interstitial Ru in amorphous La2O3, net charge +2, mean of the cells by PBEsol on r²SCAN geometries (remark: not checked against measurements; a learned potential made the glass; a lower path may be missing; may be too low, as a lower state was found; a saddle is unconfirmed; the glass settles at the lowest site, which raises the barrier) -> barrier to migrate 10 Å from its lowest site 4.06 eV
α-cristobalite SiO2(101) with 4.9 single silanols per nm², reaction O-Ta(NMe2)4* + H2O2 → O-Ta(NMe2)3(OOH)* + HNMe2 (co-reactant's ligand exchange; following O-H* + Ta(NMe2)5 → O-Ta(NMe2)4* + HNMe2; the grafted Ta is bonded to one O of the surface), 1.63 nm² cell by r²SCAN+rVV10 -> H-N distance at the transition state (a bond that the reaction forms) 1.65 Å, Ta-O distance at the transition state (a bond that the reaction forms) 2.48 Å, O-H distance at the transition state (a bond that the reaction breaks) 1.03 Å, Ta-N distance at the transition state (a bond that the reaction breaks) 2.13 Å